| compound | symmetry | system | theory | remark | result |
|---|---|---|---|---|---|
| Si2N2O | Cmc21 | Sb on Si's site, in its lowest form at each charge | DFT-HSE06 | not checked against measurements | lowest principal value of the elastic dipole (positive if it expands the crystal) (charge +1, Fermi level at the valence band top) 4.8 eV; middle principal value of the elastic dipole (positive if it expands the crystal) (charge +1, Fermi level at the valence band top) 6.3 eV; highest principal value of the elastic dipole (positive if it expands the crystal) (charge +1, Fermi level at the valence band top) 7.9 eV |
| wurtzite AlN | P63mc | C on N's site next to a vacancy of N, in its lowest form at each charge | DFT-HSE06 | not checked against measurements | lowest principal value of the elastic dipole (positive if it expands the crystal) (charge +2, Fermi level at the valence band top) 10.8 eV; middle principal value of the elastic dipole (positive if it expands the crystal) (charge +2, Fermi level at the valence band top) 11.3 eV; highest principal value of the elastic dipole (positive if it expands the crystal) (charge +2, Fermi level at the valence band top) 22.7 eV |
| cubic In<sub>2</sub>O<sub>3</sub> | - | Fe<sub>In</sub> defect, minimum-energy configuration at every charge state | DFT-HSE06 | the supercell may bias an open shell's anisotropy; not checked against measurements | lowest principal value of the elastic dipole (positive if it expands the crystal) (charge 0) -7.8 eV; middle principal value of the elastic dipole (positive if it expands the crystal) (charge 0) -7.4 eV; highest principal value of the elastic dipole (positive if it expands the crystal) (charge 0) -6.7 eV |
| c-Si | - | As<sub>Si</sub>–Cl<sub>i</sub>, minimum-energy configuration at every charge state | DFT-HSE06 | - | lowest principal value of the elastic dipole (positive if it expands the crystal) (charge 0) 3.9 eV; middle principal value of the elastic dipole (positive if it expands the crystal) (charge 0) 5.6 eV; highest principal value of the elastic dipole (positive if it expands the crystal) (charge 0) 29.0 eV |
| alpha-quartz GeO<sub>2</sub> | P3<sub>1</sub>21 | V<sub>Ge</sub>–V<sub>O</sub>, minimum-energy configuration at every charge state | DD-r²SCAN | the supercell may bias an open shell's anisotropy; not checked against measurements | lowest principal value of the elastic dipole (positive if it expands the crystal) (charge +1, Fermi level at the valence band top) -15.0 eV; middle principal value of the elastic dipole (positive if it expands the crystal) (charge +1, Fermi level at the valence band top) -0.3 eV; highest principal value of the elastic dipole (positive if it expands the crystal) (charge +1, Fermi level at the valence band top) 4.1 eV |
| HfZrO<sub>4</sub> | Pc | N<sub>O</sub> defect, ordered phase of the alloy, minimum-energy defect configuration at each q | DD-r²SCAN | not checked against measurements | lowest principal value of the elastic dipole (positive if it expands the crystal) (charge -1, Fermi level at the valence band top) 0.6 eV; middle principal value of the elastic dipole (positive if it expands the crystal) (charge -1, Fermi level at the valence band top) 5.6 eV; highest principal value of the elastic dipole (positive if it expands the crystal) (charge -1, Fermi level at the valence band top) 6.3 eV |
| monoclinic HfO2 | P21/c | interstitial Ca, in the lowest form on its migration path | DFT-HSE06 | a rival form or path lies close; not checked against measurements | lowest principal value of the elastic dipole (positive if it expands the crystal) (charge +2, Fermi level at the valence band top) 10.1 eV; middle principal value of the elastic dipole (positive if it expands the crystal) (charge +2, Fermi level at the valence band top) 22.9 eV; highest principal value of the elastic dipole (positive if it expands the crystal) (charge +2, Fermi level at the valence band top) 25.1 eV |
| Au | Fm-3m | vanadium (V, which isn't a vacancy) on Au's site next to a vacancy of Au, in the lowest form on its migration path | RPBE | the same calculation in PBEsol missed its lab check | lowest principal value of the elastic dipole (positive if it expands the crystal) -7.8 eV; middle principal value of the elastic dipole (positive if it expands the crystal) -7.5 eV; highest principal value of the elastic dipole (positive if it expands the crystal) -7.5 eV |
| 3C-SiC | F-43m | Co on Si's site, in its lowest form at each charge | DFT-HSE06 | the spin is unsure; not checked against measurements | lowest principal value of the elastic dipole (positive if it expands the crystal) (charge -1, Fermi level at the valence band top) 4.8 eV; middle principal value of the elastic dipole (positive if it expands the crystal) (charge -1, Fermi level at the valence band top) 4.8 eV; highest principal value of the elastic dipole (positive if it expands the crystal) (charge -1, Fermi level at the valence band top) 6.9 eV |
| zincite (ZnO) | - | In<sub>Zn</sub> defect, minimum-energy configuration at every charge state | DFT-HSE06 | not checked against measurements | lowest principal value of the elastic dipole (positive if it expands the crystal) (charge +1, Fermi level at the valence band top) 6.4 eV; middle principal value of the elastic dipole (positive if it expands the crystal) (charge +1, Fermi level at the valence band top) 8.4 eV; highest principal value of the elastic dipole (positive if it expands the crystal) (charge +1, Fermi level at the valence band top) 8.4 eV |
| periclase (MgO) | - | Mn<sub>Mg</sub> defect, minimum-energy configuration at every charge state | DD-r²SCAN | the supercell may bias an open shell's anisotropy; not checked against measurements | lowest principal value of the elastic dipole (positive if it expands the crystal) (charge +1, Fermi level at the valence band top) -1.2 eV; middle principal value of the elastic dipole (positive if it expands the crystal) (charge +1, Fermi level at the valence band top) -1.2 eV; highest principal value of the elastic dipole (positive if it expands the crystal) (charge +1, Fermi level at the valence band top) 4.6 eV |
| β-Si<sub>3</sub>N<sub>4</sub> | - | B<sub>Si</sub>–V<sub>N</sub>, minimum-energy configuration at every charge state | DFT-r2SCAN | not checked against measurements | lowest principal value of the elastic dipole (positive if it expands the crystal) (charge 0) -18.5 eV; middle principal value of the elastic dipole (positive if it expands the crystal) (charge 0) -18.2 eV; highest principal value of the elastic dipole (positive if it expands the crystal) (charge 0) -2.7 eV |